Simulation summary

reaction HiPr-amd* → iPr-amd* + H* on Co/Si-terminated CoSi2(110), HiPr-amd: N,N'-diisopropylacetamidine, iPr-amd: N,N'-diisopropylacetamidinate
functional: harmonic transition-state theory on r2SCAN+rVV10//rev-vdW-DF2
remark: the same calculation in rev-vdW-DF2 missed its lab check on barriers
log10 k_fwd (s⁻¹) at 200 °C: 6.3
log10 k_fwd (s⁻¹) at 300 °C: 7.6
log10 k_fwd (s⁻¹) at 400 °C: 8.5
common logarithm of the rate constant of the back reaction in s⁻¹ per site, at 300 °C and unit coverages: 4.6
log10 of the reaction probability per gas-surface collision at 300 °C: 0.0

BCl* + * → B* + Cl* on Mo(111), with * a surface site
functional: harmonic transition-state theory on optB88-vdW//rev-vdW-DF2
remark: the same calculation in rev-vdW-DF2 missed its lab check on barriers; the saddle has no imaginary mode on a rigid slab; the saddle is mainly another motion than the bond's breaking
log10 k_fwd (s⁻¹) at 200 °C: 12.3
log10 k_fwd (s⁻¹) at 300 °C: 12.3
log10 k_fwd (s⁻¹) at 400 °C: 12.4
common logarithm of the rate constant of the back reaction in s⁻¹ per site, at 300 °C and unit coverages: 4.5

reaction SiBr* + H* → HBr* + Si* on Si-terminated TiSi(210) (axes b < c < a)
functional: harmonic transition-state theory on rev-vdW-DF2
remark: this method missed its lab check on barriers; only an estimate, as no saddle converged
log10 k_fwd (s⁻¹ per site, unit coverages) at 200 °C: 1.4
log10 k_fwd (s⁻¹ per site, unit coverages) at 300 °C: 3.6
log10 k_fwd (s⁻¹ per site, unit coverages) at 400 °C: 5.2
common logarithm of the rate constant of the back reaction in s⁻¹ per site, at 300 °C and unit coverages: 11.7

the reaction N2H4* → NH2NH* + H* on Ru(0001) precovered with 5.9 NH per nm², 1.02 nm² cell
functional: harmonic transition-state theory on rev-vdW-DF2
remark: this method missed its lab check on clean surfaces' barriers
log10 k_fwd (s⁻¹) at 200 °C: 7.6
log10 k_fwd (s⁻¹) at 300 °C: 8.5
log10 k_fwd (s⁻¹) at 400 °C: 9.2
common logarithm of the rate constant of the back reaction in s⁻¹ per site, at 300 °C and unit coverages: 2.7